Computed values

We ran DFT-r2SCAN on MoPt9Cu2 [P4/mmm] and found that its absorption of a small sphere in water (400 to 700 nm) is 9.9 μm²/μm³ and its absorption of a small sphere in water (700 to 1350 nm) is 2.2 μm²/μm³.
We ran DFT-r2SCAN on CaLaZnAl [F-43m] and found that its absorption of a small sphere in water (400 to 700 nm) is 18 μm²/μm³ and its absorption of a small sphere in water (700 to 1350 nm) is 6.7 μm²/μm³.
When TiMo2B2 [P4/mbm] is calculated with DFT-r2SCAN, the absorption of a small sphere in water (400 to 700 nm) is 10 μm²/μm³ and the absorption of a small sphere in water (700 to 1350 nm) is 3.7 μm²/μm³.
When Y2Ni4GeP3 [P4mm] is calculated with DFT-r2SCAN, the absorption of a small sphere in water (400 to 700 nm) is 17 μm²/μm³ and the absorption of a small sphere in water (700 to 1350 nm) is 6.7 μm²/μm³.
We ran DFT-r2SCAN on Ag4SbSe5 [I4/m] and found that its absorption of a small sphere in water (400 to 700 nm) is 19 μm²/μm³ and its absorption of a small sphere in water (700 to 1350 nm) is 12 μm²/μm³.
We ran DFT-r2SCAN on Zr2V4Si3C3 [C2/c] and found that its absorption of a small sphere in water (400 to 700 nm) is 14 μm²/μm³ and its absorption of a small sphere in water (700 to 1350 nm) is 5.0 μm²/μm³.
We ran DFT-r2SCAN on IrB [P-6m2] and found that its absorption of a small sphere in water (400 to 700 nm) is 12 μm²/μm³ and its absorption of a small sphere in water (700 to 1350 nm) is 5.0 μm²/μm³.
When TiZn4 [Imma] is calculated with DFT-r2SCAN, the absorption of a small sphere in water (400 to 700 nm) is 15 μm²/μm³ and the absorption of a small sphere in water (700 to 1350 nm) is 5.6 μm²/μm³.
We ran DFT-r2SCAN on CrRu3Ga2 [P4/mmm] and found that its absorption of a small sphere in water (400 to 700 nm) is 11 μm²/μm³ and its absorption of a small sphere in water (700 to 1350 nm) is 4.7 μm²/μm³.
When BaAgAuZn2 [Imm2] is calculated with DFT-r2SCAN, the absorption of a small sphere in water (400 to 700 nm) is 26 μm²/μm³ and the absorption of a small sphere in water (700 to 1350 nm) is 4.3 μm²/μm³.
We ran DFT-r2SCAN on LaPt2Al4Si [P4/nmm] and found that its absorption of a small sphere in water (400 to 700 nm) is 20 μm²/μm³ and its absorption of a small sphere in water (700 to 1350 nm) is 7.6 μm²/μm³.
When ThCr2Si2-type TlCo2S2 [I4/mmm] is calculated with DFT-r2SCAN, the absorption of a small sphere in water (400 to 700 nm) is 14 μm²/μm³ and the absorption of a small sphere in water (700 to 1350 nm) is 3.8 μm²/μm³.
We ran DFT-r2SCAN on MoIr2Si3 [Pmc2_1] and found that its absorption of a small sphere in water (400 to 700 nm) is 13 μm²/μm³ and its absorption of a small sphere in water (700 to 1350 nm) is 7.1 μm²/μm³.
We ran DFT-r2SCAN on Zr4NS5 [C2/m] and found that its absorption of a small sphere in water (400 to 700 nm) is 20 μm²/μm³ and its absorption of a small sphere in water (700 to 1350 nm) is 5.5 μm²/μm³.
We ran DFT-r2SCAN on Ag4Al3 [C2/m] and found that its absorption of a small sphere in water (400 to 700 nm) is 12 μm²/μm³ and its absorption of a small sphere in water (700 to 1350 nm) is 2.6 μm²/μm³.
We ran DFT-r2SCAN on RhPd6Cu [P4/mmm] and found that its absorption of a small sphere in water (400 to 700 nm) is 14 μm²/μm³ and its absorption of a small sphere in water (700 to 1350 nm) is 2.6 μm²/μm³.
We ran r2SCAN+rVV10 on La2C [Cmce] and found that its absorption of a small sphere in water (400 to 700 nm) is 16 μm²/μm³ and its absorption of a small sphere in water (700 to 1350 nm) is 8.6 μm²/μm³.
We ran DFT-r2SCAN on Nb3V8Sb [P3m1] and found that its absorption of a small sphere in water (400 to 700 nm) is 9.9 μm²/μm³ and its absorption of a small sphere in water (700 to 1350 nm) is 3.4 μm²/μm³.
We ran DFT-r2SCAN on Ni2CuZn6 [P-3m1] and found that its absorption of a small sphere in water (400 to 700 nm) is 17 μm²/μm³ and its absorption of a small sphere in water (700 to 1350 nm) is 5.0 μm²/μm³.
We ran DFT-r2SCAN on Y3Ga9Al2 [Immm] and found that its absorption of a small sphere in water (400 to 700 nm) is 10 μm²/μm³ and its absorption of a small sphere in water (700 to 1350 nm) is 3.0 μm²/μm³.
When YNiCu4 [P-6m2] is calculated with DFT-r2SCAN, the absorption of a small sphere in water (400 to 700 nm) is 21 μm²/μm³ and the absorption of a small sphere in water (700 to 1350 nm) is 5.0 μm²/μm³.
When CaYNi4Sn2 [P-6m2] is calculated with DFT-r2SCAN, the absorption of a small sphere in water (400 to 700 nm) is 27 μm²/μm³ and the absorption of a small sphere in water (700 to 1350 nm) is 8.6 μm²/μm³.
We ran DFT-r2SCAN on Au3Sn2Bi [P21/m] and found that its absorption of a small sphere in water (400 to 700 nm) is 8.3 μm²/μm³ and its absorption of a small sphere in water (700 to 1350 nm) is 1.8 μm²/μm³.
We ran DFT-r2SCAN on Ca2PdZn4Ge3 [P-4m2] and found that its absorption of a small sphere in water (400 to 700 nm) is 11 μm²/μm³ and its absorption of a small sphere in water (700 to 1350 nm) is 8.2 μm²/μm³.